gas-phase dissociative electron attachment e⁻ + CF3CF2CH3 → CF3CF2CH2⁻ (much stretched) + H, parent molecule: 1,1,1,2,2-pentafluoropropane by CCSD(T)//ωB97X-D3(BJ) (remark: not checked against measurements) => thermodynamic threshold (T = 0 K) 2.75 eV
gas-phase electron-impact dissociative ionization SO2 + e⁻ → O⁺ + SO + 2e⁻ by CCSD(T)//ωB97X-D3(BJ) (remark: not checked against measurements) => thermodynamic threshold (T = 0 K) 19.02 eV
the gas-phase dissociative electron attachment e⁻ + GaMe2Et → GaMe2⁻ + C2H5 by PBE0-D3(BJ)//ωB97X-D3(BJ) (remark: not checked against measurements) => thermodynamic threshold (T = 0 K) 2.00 eV
the gas-phase dissociative electron attachment e⁻ + TiMe → Ti⁻ + CH3 by B2GP-PLYP-D3(BJ)//ωB97X-D3(BJ) (remark: not checked against measurements) => thermodynamic threshold (T = 0 K) 2.11 eV
NH2⁻ formation from gaseous TaCl4(NH2) by electron-induced ion-pair dissociation, leaving TaCl4⁺ by ωB97M-V//ωB97X-D3(BJ) (remark: not checked against measurements) => thermodynamic threshold (T = 0 K) 10.16 eV
gas-phase ion-pair formation e⁻ + In(tBu)3 → In(tBu)2⁻ + tBu⁺ + e⁻ by r2SCAN-D4//ωB97X-D3(BJ) (remark: not checked against measurements) => thermodynamic threshold (T = 0 K) 7.12 eV
gas-phase reaction e + Ti(SH)2 → SH⁺ + Ti(SH) + 2e by ωB97M-V//ωB97X-D3(BJ) (remark: not checked against measurements) => thermodynamic threshold (T = 0 K) 14.13 eV
the gas-phase dissociative ionization e⁻ + Ga(OH)2 → Ga(OH) + OH⁺ + 2 e⁻ by ωB97M-V//ωB97X-D3(BJ) (remark: not checked against measurements) => thermodynamic threshold (T = 0 K) 15.03 eV
gas-phase dissociative electron attachment e⁻ + ZnMe(NCO) → Zn(NCO) + CH3⁻ by ωB97M-V//ωB97X-D3(BJ) (remark: not checked against measurements) => thermodynamic threshold (T = 0 K) 3.31 eV
gas-phase dissociative electron attachment e⁻ + BH2Ph → BH2 + Ph⁻ by ωB97M-V//ωB97X-D3(BJ) (remark: not checked against measurements) => thermodynamic threshold (T = 0 K) 4.07 eV
e + Ga(NH2) → Ga+ + NH2- + e (ion-pair production, gas phase) by CCSD(T)//ωB97X-D3(BJ) (remark: not checked against measurements) => thermodynamic threshold (T = 0 K) 8.95 eV
Cl-loss channel forming Al(OH)2⁻ in DEA to gaseous AlCl(OH)2 by B2GP-PLYP-D3(BJ)//ωB97X-D3(BJ) (remark: not checked against measurements) => thermodynamic threshold (T = 0 K) 3.71 eV
dissociative ionization of gas-phase SiOF(OH) by electron impact to give SiO(OH)⁺ + F + 2e⁻ by PBE0-D3(BJ)//ωB97X-D3(BJ) (remark: not checked against measurements) => thermodynamic threshold (T = 0 K) 15.36 eV
electron-impact fragmentation of RhI(CO)3 gas into the cation Rh(CO)3⁺ and the atomic anion I⁻ by CCSD(T)//ωB97X-D3(BJ) (remark: not checked against measurements) => thermodynamic threshold (T = 0 K) 7.22 eV
gas-phase dissociative electron attachment e⁻ + MoCl3(OtBu) → MoCl3⁻ + OtBu by r2SCAN-D4//ωB97X-D3(BJ) (remark: not checked against measurements) => thermodynamic threshold (T = 0 K) 1.25 eV
H-loss channel forming GeH2Br⁻ in DEA to gaseous GeH3Br by B2GP-PLYP-D3(BJ)//ωB97X-D3(BJ) (remark: not checked against measurements) => thermodynamic threshold (T = 0 K) 1.08 eV
F-loss channel forming SiH⁻ in DEA to gaseous SiHF by PBE0-D3(BJ)//ωB97X-D3(BJ) (remark: not checked against measurements) => thermodynamic threshold (T = 0 K) 4.61 eV
gas-phase dissociative ionization e⁻ + TaF5(NHMe2) → TaF4(NHMe2) + F⁺ + 2 e⁻ by PBE0-D3(BJ)//ωB97X-D3(BJ) (remark: not checked against measurements) => thermodynamic threshold (T = 0 K) 23.59 eV
gas-phase dissociative ionization e⁻ + AlCl3(NCMe) → AlCl3⁺ + MeCN + 2 e⁻, NCMe: acetonitrile by r2SCAN-D4//ωB97X-D3(BJ) (remark: not checked against measurements) => thermodynamic threshold (T = 0 K) 12.40 eV
the gas-phase ion-pair formation e⁻ + GeCl2(PMe3) → GeCl2⁻ + PMe3⁺ + e⁻ by ωB97M-V//ωB97X-D3(BJ) (remark: not checked against measurements) => thermodynamic threshold (T = 0 K) 7.44 eV
gas-phase dissociative ionization e⁻ + SnH3Ph → SnH2Ph⁺ + H + 2 e⁻ by ωB97M-V//ωB97X-D3(BJ) (remark: not checked against measurements) => thermodynamic threshold (T = 0 K) 9.92 eV
gas-phase dissociative ionization e⁻ + InH(OMe)2 → In(OMe)2⁺ + H + 2 e⁻ by B2GP-PLYP-D3(BJ)//ωB97X-D3(BJ) (remark: not checked against measurements) => thermodynamic threshold (T = 0 K) 10.15 eV
gas-phase dissociative ionization e⁻ + RhCp(C2H4)2 → RhCp(C2H4) + C2H4⁺ + 2 e⁻ by ωB97M-V//ωB97X-D3(BJ) (remark: not checked against measurements) => thermodynamic threshold (T = 0 K) 11.81 eV
gas-phase dissociative electron attachment e⁻ + HNEt2 → CH3CHNHCH2CH3⁻ + H, parent molecule: diethylamine by PBE0-D3(BJ)//ωB97X-D3(BJ) (remark: not checked against measurements) => thermodynamic threshold (T = 0 K) 4.18 eV